Calculated properties

[DFT (r2SCAN)] skutterudite BaRu4Sb12: unscreened free-electron (Drude) plasma energy = 1.68 eV, ħω of the lowest plasmon = 15.05 eV, solar absorptance αs (opaque) = 54 %, luminous transmittance of a 10 nm thick film = 17 %, average interband ε₂ between 800 and 2500 nm = 11